We ran r2SCAN+rVV10 on LaYbSe3 in Cmcm, no. 63 and found that its mean Bader charge (La) is 1.85 e, its mean Bader charge (Yb) is 1.75 e and its mean Bader charge (Se) is -1.20 e.
When La3Pd4Ga2 in C2/m, no. 12 is calculated with r2SCAN, the electrons per atom (filled shells, La 5d) is 2.0, the band centre from the Fermi level (filled shells, La 5d) is -2.27 eV, the electrons per atom (filled shells, La 4f) is 0.2, the band centre from the Fermi level (filled shells, La 4f) is -2.09 eV, the electrons per atom (filled shells, Pd 4d) is 9.2 and the band centre from the Fermi level (filled shells, Pd 4d) is -3.43 eV.
We ran r2SCAN+U+rVV10 on Cs3CoCl7 in P21/c, no. 14 and found that its shear modulus is 8.7 GPa, its Young's modulus is 22.7 GPa, its Poisson ratio is 0.30, its density is 3.54 g/cm³, its hydrostatic bulk modulus is 19.2 GPa and its universal anisotropy index is 1.0.
We ran r2SCAN on La2PtZn7 in P-4m2, no. 115 and found that its colour CIELAB (L*) is 82, its colour CIELAB (a*) is 1, its colour CIELAB (b*) is 3 and its colour CIELAB (C*) is 3.
We ran r2SCAN on CaAgGa in Pnma, no. 62 and found that its interband ε2 (3 eV) is 6.4 and its interband ε2 (5 eV) is 4.4.
We ran r2SCAN+rVV10 on C8H4N8 in P21 and found that its electron density of states mass is 12 m_e, its effective density of conduction states at 300 K is 1e+21 per cm³, its distance to the next conduction band is 0.00 eV, its hole mass is 3.4 m_e, its hole density of states mass is 6.1 m_e and its effective density of valence states at 300 K is 3.7e+20 per cm³.
When YPd5P in P4/mmm, no. 123 is calculated with r2SCAN, the states at the Fermi level per eV per atom of its element (Y 4d) is 0.18, the states at the Fermi level per eV per atom of its element (Pd 4d) is 0.19 and the states at the Fermi level per eV per atom of its element (P 3p) is 0.49.
We ran r2SCAN on FePd2Ag in P4/mmm, no. 123 and found that its mean Bader basin volume (Fe) is 10.4 Å³, its mean Bader basin volume (Pd) is 16.8 Å³ and its mean Bader basin volume (Ag) is 16.2 Å³.
We ran r2SCAN on La6CoAg2N in P21/c, no. 14 and found that its formation energy is -0.37 eV/atom.
We ran r2SCAN+rVV10 on PbBi6PtI12 in R-3, no. 148 and found that its field gradient Vzz (Pb) is -1.35 ×10²¹ V/m², its field gradient's asymmetry (Pb) is 0.00, its field gradient Vzz (Bi) is -136 ×10²¹ V/m², its field gradient's asymmetry (Bi) is 0.02, its quadrupole coupling size (Bi) is 1388 MHz and its highest NQR line (Bi) is 231 MHz.
We ran r2SCAN shifted to the HSE06 gap on Cu2AuF6 in C2/c and found that its refractive index at 589 nm (at 4° from c) is 1.61, its refractive index at 589 nm (nearly perpendicular to the bc plane) is 2.04 and its refractive index at 589 nm (along b) is 2.04.
When HfNbMoAl in F-43m, no. 216 is calculated with r2SCAN, the permittivity at 633 nm (ε1) is 4.0 and the permittivity at 633 nm (ε2) is 19.